Calculated properties

Q: What does PET-OMat-S (machine-learned potential) give for Al2 As2 In1 Sb1 (Cm)?
A: The E$_f$ is -0.3 eV per atom.

Q: What does optB88-vdW give for Ca1 Ga1 Ir1 Mg1 (R3m)?
A: The E$_f$ is -0.4 eV per atom.

Q: What does DFT (PBEsol) give for RaMgAsH (P3m1)?
A: The E$_f$ is -0.8 eV per atom.

Q: What does hybrid DFT (HSE06) give for Na2Pd3Se4 (Fmmm)?
A: The E$_f$ is -0.7 eV per atom.

Q: What does MACE-MPA-0 (machine-learned potential) give for Ca4 S5 Sr1 (C2/m)?
A: The E$_f$ is -2.2 eV per atom.

Q: What does TPSS give for Ba1 Br4 Cl4 Sr3 (I4mm) (remark: doubtful: it includes the strain energy of another functional's geometry)?
A: The E$_f$ is -2.4 eV per atom.

Task: estimate the DFT (r2SCAN) result for Ba1 Ga2 Pt2 Sr1 (P$\bar{3}$m1).
Answer: E$_f$ -0.9 eV per atom

Q: What does DFT (r2SCAN) give for cubic rubidium zinc fluoride?
A: The E$_f$ is -2.8 eV per atom.

Q: What does hybrid DFT (HSE06) give for Cd2 Ga2 O5 (R3m) (remark: doubtful: it includes the strain energy of another functional's geometry)?
A: The E$_f$ is -1.4 eV per atom.

Q: What does DFT (PBEsol) give for Cd1 Hg1 Se4 Zn2 (P$\bar{4}$2m)?
A: The E$_f$ is -0.5 eV per atom.

Task: estimate the vdW-DF3-opt1 result for F2 I1 K1 (P6$_3$/mmc).
Answer: E$_f$ -2.1 eV per atom

Q: What does hybrid DFT (HSE06) give for Bi2 Ca1 (Cmcm)?
A: The E$_f$ is -0.6 eV per atom.

Q: What does hybrid DFT (HSE06) give for N6 Nb1 Ti4 Zr1 (P3m1)?
A: The E$_f$ is -1.7 eV per atom.

Q: What does hybrid DFT (HSE06) give for Ir1 Mg1 Rh1 Sc1 (F$\bar{4}$3m) (remark: doubtful: it includes the strain energy of another functional's geometry)?
A: The E$_f$ is -0.9 eV per atom.

Q: What does DFT (r2SCAN) give for W3TiC4 (P-6m2)?
A: The E$_f$ is -0.3 eV per atom.

Q: What does DFT (PBEsol) give for Bi1 Nb1 Zr1 (I4/mmm)?
A: The E$_f$ is -0.2 eV per atom.